Task: estimate the DFT-r2SCAN result for Gd replacing La (Gd_La) in orthorhombic LaTaO₄ (substituted fraction x = 1/4).
Answer: net spin magnetisation per cell 7 Bohr magnetons and maximum atom-resolved spin moment 6.749 Bohr magnetons

Task: estimate the AM05 result for a neutral vacancy on the Ga sublattice (V_Ga) (site 1 of 6) in Ga₆P₃As₂Sb (Pmm2, No. 25) (24-atom host supercell, chemical potentials taken from the elemental phases) (remark: doubtful).
Answer: defect formation energy 3.36 eV

Q: What does DFT-PBEsol give for Al replacing Zn (Al_Zn) in CsCl-type YbZn (substituted fraction x = 1/16)?
A: The energy of substitution is 0.01 eV.

Q: What does DFT-r2SCAN give for Fe replacing Cu (Fe_Cu) in wurtz-stannite Cu₂HgSiSe₄ (substituted fraction x = 1/8)?
A: The net spin magnetisation per cell is 3.074 Bohr magnetons and the maximum atom-resolved spin moment is 2.886 Bohr magnetons.

Q: What does HSEsol give for vanadium replacing Ti in TiMoGe₄ (C2/m, No. 12) (substituted fraction x = 1/6)?
A: The N(E) within ~0.4 eV of EF is 0.261 states/eV per atom.

Q: What does DFT-PBEsol give for Ca replacing Mg (Ca_Mg) in Mg₂TiIn₃S₈ (R-3m, No. 166) (substituted fraction x = 1/4)?
A: The lattice parameter along the a axis is 7.619 angstrom, the unit cell dimension c is 18.50 angstrom, the mean dopant–neighbour distance over the 4 closest atoms is 2.605 angstrom and the per-atom volume change ΔV/V0 is 2.491 %.

Task: estimate the MS1 result for InCrS₃ (Cmc2₁, No. 36).
Answer: maximum atom-resolved spin moment 2.964 Bohr magnetons

Q: What does HSE03 give for a (100) film of YMn2GeSi (about 8 Å thick, with Cr for the outermost Mn)?
A: The net magnetic moment μ is 1.42 μ_B/atom.